Simulation summary

At the r2SCAN+rVV10 level, one Ar atom in low-density amorphous SiO₂ (guest at the saddle point in one glass model's migration bottleneck, inside a ring with 10 Si and 10 O members, centred 2.87 Å from the nearest atom before gas insertion, tightest contact Ar to O 2.97 Å) (remark: the glass is a bond-switching model; the top is approximate, as no saddle converged) shows a highest harmonic frequency from the guest-only partial Hessian of 130 cm⁻¹ and a 2nd highest harmonic vibrational wavenumber of the guest in the rigid glass of 70 cm⁻¹.
At the r2SCAN+rVV10 level, one CO2 molecule in amorphous hydrogenated silicon carbonitride (a-SiCN:H) containing 39 at.% hydrogen (Si₃₆N₂₂C₂₈H₅₄ model) (most stable site in a single supercell, center 2.77 Å from the nearest unperturbed host atom, shortest guest–host distance d(O–H) = 2.52 Å, static) (remark: the glass is a bond-switching model; for the intact gas, which may also react with the glass) shows a harmonic wavenumber ν̃ of the 7th highest guest mode in a rigid glass matrix of 70 cm⁻¹, a harmonic wavenumber ν̃ of the 8th highest guest mode in a rigid glass matrix of 50 cm⁻¹ and a harmonic wavenumber ν̃ of the 9th highest guest mode in a rigid glass matrix of 40 cm⁻¹.
According to r2SCAN+rVV10, one CH4 molecule in organosilicate glass (SiCOH) with two methyl groups to three Si (modelled as Si27C18O45H54) (at one cell's bottleneck, centred 2.17 Å from the nearest atom of the undisturbed glass, closest contact H to H 2.23 Å, at the transition state) (remark: the glass is a bond-switching model) has a harmonic wavenumber ν̃ of the 13th highest guest mode in a rigid glass matrix of 190 cm⁻¹ and a harmonic wavenumber ν̃ of the 14th highest guest mode in a rigid glass matrix of 100 cm⁻¹.
According to r2SCAN+rVV10, one triplet O2 molecule in B- and P-doped silica glass with B:P:Si = 3:2:14 (simulated as Si₂₈B₆P₄O₇₅) (at one cell's bottleneck, in a ring of 5 Si, 1 B, 1 P and 7 O atoms, centred 2.21 Å from the nearest atom of the undisturbed glass, closest contact O to B 2.46 Å, at the transition state) (remark: the glass is a bond-switching model; the search can miss sites where the gas takes an electron or reacts) has a highest harmonic frequency from the guest-only partial Hessian of 1620 cm⁻¹, a 2nd highest harmonic vibrational wavenumber of the guest in the rigid glass of 260 cm⁻¹, a 3rd highest harmonic normal-mode frequency of the gas species with the glass network fixed of 220 cm⁻¹, a harmonic wavenumber ν̃ of the 4th highest guest mode in a rigid glass matrix of 160 cm⁻¹ and a harmonic wavenumber ν̃ of the 5th highest guest mode in a rigid glass matrix of 150 cm⁻¹.
According to r2SCAN+rVV10, one H2 molecule in hydrogenated amorphous silicon carbide (a-SiC:H, 42 at.% H, Si₄₀C₄₄H₆₀ cell) (static structure, most stable location in one simulation box, center-to-nearest-atom distance in undisturbed glass: 2.3 Å, shortest H···H contact: 2.07 Å) (remark: the glass is a bond-switching model) has a highest harmonic frequency from the guest-only partial Hessian of 4320 cm⁻¹, a 2nd highest harmonic vibrational wavenumber of the guest in the rigid glass of 410 cm⁻¹, a 3rd highest harmonic normal-mode frequency of the gas species with the glass network fixed of 280 cm⁻¹, a harmonic wavenumber ν̃ of the 4th highest guest mode in a rigid glass matrix of 230 cm⁻¹ and a harmonic wavenumber ν̃ of the 5th highest guest mode in a rigid glass matrix of 170 cm⁻¹.
According to r2SCAN+rVV10, one HCl molecule in a-SiO₂ with OH:Si = 1:6 (Si₃₆O₇₅H₆ cell) (TS geometry at one supercell's bottleneck, centred 2.42 Å from the nearest atom of the empty host, with a closest H–O contact of 2.29 Å) (remark: the glass is a bond-switching model; a lower path may be missing) has a highest harmonic frequency from the guest-only partial Hessian of 2860 cm⁻¹, a 2nd highest harmonic vibrational wavenumber of the guest in the rigid glass of 390 cm⁻¹, a 3rd highest harmonic normal-mode frequency of the gas species with the glass network fixed of 220 cm⁻¹, a harmonic wavenumber ν̃ of the 4th highest guest mode in a rigid glass matrix of 150 cm⁻¹ and a harmonic wavenumber ν̃ of the 5th highest guest mode in a rigid glass matrix of 130 cm⁻¹.
According to r2SCAN+rVV10, one CO2 molecule in Si₄₀O₄₀N₁₈C₁₀H₁₄ model of amorphous SiOCN with 11 at.% hydrogen (most stable site in a single supercell, center 2.66 Å from the nearest unperturbed host atom, shortest guest–host distance d(O–H) = 2.09 Å, static) (remark: the glass is a bond-switching model; for the intact gas, which may also react with the glass) has a highest harmonic frequency from the guest-only partial Hessian of 2410 cm⁻¹, a 2nd highest harmonic vibrational wavenumber of the guest in the rigid glass of 1350 cm⁻¹, a 3rd highest harmonic normal-mode frequency of the gas species with the glass network fixed of 640 cm⁻¹, a harmonic wavenumber ν̃ of the 4th highest guest mode in a rigid glass matrix of 620 cm⁻¹, a harmonic wavenumber ν̃ of the 5th highest guest mode in a rigid glass matrix of 150 cm⁻¹ and a harmonic wavenumber ν̃ of the 6th highest guest mode in a rigid glass matrix of 120 cm⁻¹.
According to r2SCAN+rVV10, one H2O molecule in organosilicate glass (SiCOH) with one methyl group to each Si (modelled as Si22C22O33H66) (at one cell's bottleneck, centred 1.9 Å from the nearest atom of the undisturbed glass, closest contact H to H 1.97 Å, at the transition state) (remark: the glass is a bond-switching model; a lower path may be missing) has a highest harmonic frequency from the guest-only partial Hessian of 3840 cm⁻¹, a 2nd highest harmonic vibrational wavenumber of the guest in the rigid glass of 3740 cm⁻¹, a 3rd highest harmonic normal-mode frequency of the gas species with the glass network fixed of 1610 cm⁻¹, a harmonic wavenumber ν̃ of the 4th highest guest mode in a rigid glass matrix of 350 cm⁻¹, a harmonic wavenumber ν̃ of the 5th highest guest mode in a rigid glass matrix of 250 cm⁻¹ and a harmonic wavenumber ν̃ of the 6th highest guest mode in a rigid glass matrix of 220 cm⁻¹.
At the r2SCAN+rVV10 level, one Kr atom in fluorosilicate glass (SiOF) with 7% F (modelled as Si36F8O68) (at one cell's lowest site, centred 3.35 Å from the nearest atom of the undisturbed glass, closest contact Kr to F 3.39 Å, at rest) (remark: the glass is a bond-switching model) shows a highest harmonic frequency from the guest-only partial Hessian of 40 cm⁻¹ and a 2nd highest harmonic vibrational wavenumber of the guest in the rigid glass of 20 cm⁻¹.
According to r2SCAN+rVV10, one H2 molecule in amorphous TiO2 (at one cell's lowest site, centred 2.29 Å from the nearest atom of the undisturbed glass, closest contact H to O 2.23 Å, at rest) (remark: a learned potential made the glass) has a highest harmonic frequency from the guest-only partial Hessian of 4370 cm⁻¹, a 2nd highest harmonic vibrational wavenumber of the guest in the rigid glass of 600 cm⁻¹, a 3rd highest harmonic normal-mode frequency of the gas species with the glass network fixed of 520 cm⁻¹, a harmonic wavenumber ν̃ of the 4th highest guest mode in a rigid glass matrix of 450 cm⁻¹, a harmonic wavenumber ν̃ of the 5th highest guest mode in a rigid glass matrix of 370 cm⁻¹ and a harmonic wavenumber ν̃ of the 6th highest guest mode in a rigid glass matrix of 280 cm⁻¹.
According to r2SCAN+rVV10, one H2O molecule in ZrO₂ glass (most stable site in a single supercell, center 2.1 Å from the nearest unperturbed host atom, shortest guest–host distance d(H–O) = 1.40 Å, static) (remark: a learned potential made the glass; for the intact gas, which may also react with the glass) has a highest harmonic frequency from the guest-only partial Hessian of 3240 cm⁻¹, a 2nd highest harmonic vibrational wavenumber of the guest in the rigid glass of 2350 cm⁻¹, a 3rd highest harmonic normal-mode frequency of the gas species with the glass network fixed of 1660 cm⁻¹, a harmonic wavenumber ν̃ of the 4th highest guest mode in a rigid glass matrix of 1000 cm⁻¹, a harmonic wavenumber ν̃ of the 5th highest guest mode in a rigid glass matrix of 930 cm⁻¹ and a harmonic wavenumber ν̃ of the 6th highest guest mode in a rigid glass matrix of 740 cm⁻¹.
According to r2SCAN+rVV10, one NH3 molecule in amorphous sp² network of BN (most stable site in a single supercell, center 2.02 Å from the nearest unperturbed host atom, shortest guest–host distance d(N–B) = 1.62 Å, static) (remark: the glass is a bond-switching model; for the intact gas, which may also react with the glass) has a highest harmonic frequency from the guest-only partial Hessian of 3480 cm⁻¹, a 2nd highest harmonic vibrational wavenumber of the guest in the rigid glass of 3410 cm⁻¹, a 3rd highest harmonic normal-mode frequency of the gas species with the glass network fixed of 3310 cm⁻¹, a harmonic wavenumber ν̃ of the 4th highest guest mode in a rigid glass matrix of 1630 cm⁻¹, a harmonic wavenumber ν̃ of the 5th highest guest mode in a rigid glass matrix of 1570 cm⁻¹ and a harmonic wavenumber ν̃ of the 6th highest guest mode in a rigid glass matrix of 1340 cm⁻¹.
At the r2SCAN+rVV10 level, one Ar atom in hydrogenated amorphous silicon, with 10% H (modelled as H12Si108) (at one cell's bottleneck, in a ring of 16 Si atoms, centred 1.36 Å from the nearest atom of the undisturbed glass, closest contact Ar to H 2.23 Å, at the transition state) (remark: a learned potential made the glass) shows a highest harmonic frequency from the guest-only partial Hessian of 240 cm⁻¹ and a 2nd highest harmonic vibrational wavenumber of the guest in the rigid glass of 160 cm⁻¹.
According to r2SCAN+rVV10, one CH4 molecule in hydrogenated amorphous carbon (a-C:H, 36 at.% H, C₉₆H₅₄ cell) (static structure, most stable location in one simulation box, center-to-nearest-atom distance in undisturbed glass: 2.63 Å, shortest H···H contact: 2.10 Å) (remark: the glass is a bond-switching model) has a highest harmonic frequency from the guest-only partial Hessian of 3150 cm⁻¹, a 2nd highest harmonic vibrational wavenumber of the guest in the rigid glass of 3140 cm⁻¹, a 3rd highest harmonic normal-mode frequency of the gas species with the glass network fixed of 3110 cm⁻¹, a harmonic wavenumber ν̃ of the 4th highest guest mode in a rigid glass matrix of 3000 cm⁻¹, a harmonic wavenumber ν̃ of the 5th highest guest mode in a rigid glass matrix of 1540 cm⁻¹ and a harmonic wavenumber ν̃ of the 6th highest guest mode in a rigid glass matrix of 1530 cm⁻¹.
According to r2SCAN+rVV10, one Ne atom in Si₃N₄ glass (most stable site in a single supercell, center 2.59 Å from the nearest unperturbed host atom, shortest guest–host distance d(Ne–N) = 2.63 Å, static) (remark: a learned potential made the glass) has a highest harmonic frequency from the guest-only partial Hessian of 220 cm⁻¹, a 2nd highest harmonic vibrational wavenumber of the guest in the rigid glass of 180 cm⁻¹ and a 3rd highest harmonic normal-mode frequency of the gas species with the glass network fixed of 90 cm⁻¹.
According to r2SCAN+rVV10, one H2O molecule in glassy phosphosilicate network of composition Si₃₂P₄O₇₄ with 0.125 P atoms per Si (most stable site in a single supercell, center 1.96 Å from the nearest unperturbed host atom, shortest guest–host distance d(H–O) = 1.63 Å, static) (remark: the glass is a bond-switching model) has a harmonic wavenumber ν̃ of the 7th highest guest mode in a rigid glass matrix of 370 cm⁻¹, a harmonic wavenumber ν̃ of the 8th highest guest mode in a rigid glass matrix of 320 cm⁻¹ and a harmonic wavenumber ν̃ of the 9th highest guest mode in a rigid glass matrix of 220 cm⁻¹.
According to r2SCAN+rVV10, one Cl2 molecule in H-free amorphous silicon oxycarbide with 9 at.% C (Si₄₂C₁₀O₆₄ model) (guest at the saddle point in one glass model's migration bottleneck, inside a ring with 7 Si and 7 O members, centred 2.24 Å from the nearest atom before gas insertion, tightest contact Cl to O 2.63 Å) (remark: the glass is a bond-switching model; for the intact gas, which may also react with the glass) has a highest harmonic frequency from the guest-only partial Hessian of 540 cm⁻¹, a 2nd highest harmonic vibrational wavenumber of the guest in the rigid glass of 260 cm⁻¹, a 3rd highest harmonic normal-mode frequency of the gas species with the glass network fixed of 220 cm⁻¹, a harmonic wavenumber ν̃ of the 4th highest guest mode in a rigid glass matrix of 190 cm⁻¹ and a harmonic wavenumber ν̃ of the 5th highest guest mode in a rigid glass matrix of 180 cm⁻¹.
According to r2SCAN+rVV10, one CO molecule in Si₂₈B₂₄N₅₄C₈H₁₀ model of amorphous SiBCN with 8 at.% hydrogen (at the saddle point in the ring of 7 Si, 2 B and 9 N atoms forming one cell's bottleneck, centered 1.65 Å from the closest atom of the undeformed glass, with a closest contact of 1.93 Å between C and H) (remark: the glass is a bond-switching model; for the intact gas, which may also react with the glass) has a highest harmonic frequency from the guest-only partial Hessian of 2090 cm⁻¹, a 2nd highest harmonic vibrational wavenumber of the guest in the rigid glass of 270 cm⁻¹, a 3rd highest harmonic normal-mode frequency of the gas species with the glass network fixed of 250 cm⁻¹, a harmonic wavenumber ν̃ of the 4th highest guest mode in a rigid glass matrix of 190 cm⁻¹ and a harmonic wavenumber ν̃ of the 5th highest guest mode in a rigid glass matrix of 110 cm⁻¹.
According to r2SCAN+rVV10, one H2 molecule in HfO₂ glass (most stable site in a single supercell, center 2.18 Å from the nearest unperturbed host atom, shortest guest–host distance d(H–O) = 1.97 Å, static) (remark: a learned potential made the glass; for the intact gas, which may also react with the glass) has a highest harmonic frequency from the guest-only partial Hessian of 4080 cm⁻¹, a 2nd highest harmonic vibrational wavenumber of the guest in the rigid glass of 1060 cm⁻¹, a 3rd highest harmonic normal-mode frequency of the gas species with the glass network fixed of 770 cm⁻¹, a harmonic wavenumber ν̃ of the 4th highest guest mode in a rigid glass matrix of 560 cm⁻¹, a harmonic wavenumber ν̃ of the 5th highest guest mode in a rigid glass matrix of 490 cm⁻¹ and a harmonic wavenumber ν̃ of the 6th highest guest mode in a rigid glass matrix of 370 cm⁻¹.
At the r2SCAN+rVV10 level, one Ar atom in Al₃O₃N glass (at one cell's bottleneck, in a ring of 7 Al, 2 N and 5 O atoms, centred 0.81 Å from the nearest atom of the undisturbed glass, closest contact Ar to Al 2.39 Å, at the transition state) (remark: a learned potential made the glass; bonds of the glass change; a lower path may be missing) shows a highest harmonic frequency from the guest-only partial Hessian of 330 cm⁻¹ and a 2nd highest harmonic vibrational wavenumber of the guest in the rigid glass of 200 cm⁻¹.
At the r2SCAN+rVV10 level, one CO molecule in amorphous Si₄₄N₆₂H₂₆ (a model of SiN:H at 20 at.% H concentration) (most stable site in a single supercell, center 2.26 Å from the nearest unperturbed host atom, shortest guest–host distance d(C–H) = 2.28 Å, static) (remark: the glass is a bond-switching model; for the intact gas, which may also react with the glass) shows a highest harmonic frequency from the guest-only partial Hessian of 2130 cm⁻¹, a 2nd highest harmonic vibrational wavenumber of the guest in the rigid glass of 240 cm⁻¹, a 3rd highest harmonic normal-mode frequency of the gas species with the glass network fixed of 200 cm⁻¹, a harmonic wavenumber ν̃ of the 4th highest guest mode in a rigid glass matrix of 190 cm⁻¹, a harmonic wavenumber ν̃ of the 5th highest guest mode in a rigid glass matrix of 140 cm⁻¹ and a harmonic wavenumber ν̃ of the 6th highest guest mode in a rigid glass matrix of 70 cm⁻¹.